Calculated properties

PBE+U run on orthorhombic GdAgCl4 (Pbcn) finished: E_form = -2.07 eV per atom
DFT (PBEsol) run on tetragonal Pb3SnRu2O9 (P4/mmm), +1% (110) biaxial strain finished: out-of-plane strain normal to (110) = -0.911 %
DFT (PBEsol) run on orthorhombic LiYAgP2 (Pmmm), -2% strain applied along the [010] axis finished: density of states within about 0.2 eV of the Fermi energy = 0.431 states/eV per atom, E_strain = 2.954 meV atom⁻¹, uniaxial stress σ (positive in tension) = -2.514 GPa
DFT (PBE) run on trigonal AgLiClBr (P3m1) finished: atomic volume = 26.4 Å³ per atom
DFT (PBEsol) run on cubic NdCrO3 (Pm-3m) finished: maximum local spin moment = 3.005 μB [experimental value: NdCrO3 (orthorhombic perovskite, Pnma): ordered moment 2.6 μB (for Cr, neutron diffraction)]
PET-OMat-S (machine-learned potential) run on AuCuSn2 (P-6m2), -3% uniaxial strain along [1-100] finished: E_strain = 3.069 meV atom⁻¹, uniaxial stress σ (positive in tension) = -1.591 GPa
PBE+D3(BJ) run on WTi3S3Se5 (Pm), +2.25% biaxial strain in the (001) plane finished: distance from S to its farthest first-shell neighbor = 2.489 Å, out-of-plane strain normal to (001) = -1.301 %
r2SCAN+rVV10 run on monoclinic InAg7S4 (C2/m) (remark: doubtful: it includes the strain energy of another functional's geometry) finished: E_form = -0.08 eV per atom
HSE06@PBE run on tetragonal MgC2 (I4/mmm) finished: calculated electronic band gap = 2.60 eV
PBE+D3(BJ) run on In8TeSSe6 (Cm), +1.6% biaxial strain in the (100) plane, other dimensions held finished: E_strain = 3.755 meV atom⁻¹, average in-plane stress (σ_xx + σ_yy)/2 (tensile > 0) = 1.224 GPa
r2SCAN+rVV10 run on CSi3 (C2) finished: density of states within about 0.2 eV of the Fermi energy = 0.239 states/eV per atom
DFT (PBEsol) run on trigonal SnZnSeTe (P3m1) finished: lowest optical phonon frequency at Γ (imaginary shown as negative) = 24.45 cm⁻¹
DFT-LDA run on trigonal HfZrAlN3 (P3m1) finished: E_form = -1.92 eV per atom
DFT-LDA run on orthorhombic NiSi (Pnma), at the lattice parameters of PdSi finished: average nearest-neighbor distance = 2.372 Å, avg. NN distance at the Ni site (10 neighbors) = 2.639 Å
SevenNet-0+D3(BJ) (machine-learned potential) run on Al4TeSeS2 (R3m) finished: isotropic shear modulus μ (Hill approximation) = 12.08 GPa, VRH Young's modulus = 31.10 GPa, C11 = 52.03 GPa, C12 = 14.86 GPa, C13 = 11.24 GPa, C33 = 42.08 GPa
CHGNet 0.3.0+D3(BJ) (machine-learned potential) run on monoclinic HfTi3O8 (C2/m), under +3.6% shear between [001] and [010] finished: E_strain = 3.954 meV atom⁻¹, stress in shear = 3.209 GPa